Calculated properties

According to r2SCAN molecular dynamics, one impact of a neutral 50 eV Ar atom on chlorinated monoclinic-phase HfO2(-111), 2.3 nm⁻² terminal Cl plus 6.9 nm⁻² bridging Cl (perpendicular incidence, path 0.48 Å from Cl lying 1.1 Å above the top and 1.72 Å from Hf lying 0.6 Å below the top, slab temperature 0 K, at the time of largest force on the projectile) (remark: one trajectory, not a mean) has a force on the incident particle of 59.3 eV/Å, an internuclear distance between the projectile and the closest Cl atom of 1.41 angstrom, a depth z of the projectile (z = 0 at the topmost host atom, z > 0 below) of -2.20 angstrom and a kinetic energy carried by the projectile of 20.17 eV.

According to r2SCAN molecular dynamics, one impact of a neutral 50 eV Ar atom on Cl-terminated Si(100)-(2×1) (one Cl per dimer atom) (incident at 30° from the normal, on a line that passes 1.64 Å from Cl 1.9 Å above the top and 1.67 Å from Si at the top, slab at 0 K, at the moment of the greatest force on the projectile) (remark: one trajectory, not a mean) has a force on the incident particle of 34.4 eV/Å, an internuclear distance between the projectile and the closest Si atom of 1.51 angstrom and a kinetic energy carried by the projectile of 11.43 eV.